First-principles data

* Ta3GaC2 (space group P63/mmc), (0001) surface, ending in Ga over Ta: r2SCAN work function Φ 4.37 eV
* U2Ti (space group P6/mmm), (10-10) surface, ending in half a plane of Ti over U: r2SCAN work function Φ 3.50 eV
* CuZrSiAs (100) surface (space group P4/nmm), CuZrSiAs-terminated, with CuZrSiAs beneath: r2SCAN work function Φ 4.48 eV
* InBaP (100) surface (space group Pnma), Ba-terminated, with P beneath: r2SCAN+rVV10 work function Φ 2.68 eV
* Zn13Ba (110) surface (space group Fm-3c), terminated by half a plane of BaZn, with Zn beneath: r2SCAN work function Φ 3.47 eV
* RhEuSr3O6 (10-11) surface (space group R-3c), Sr-terminated, with O beneath: r2SCAN work function Φ 2.85 eV
* Sn2NiCa (001) surface (space group Cmcm), Sn-terminated, with CaNi beneath: r2SCAN work function Φ 4.15 eV
* La3CaO4Se3 (013) surface (space group Amm2), terminated by 2 O, with CaSe2 beneath: r2SCAN work function Φ 4.42 eV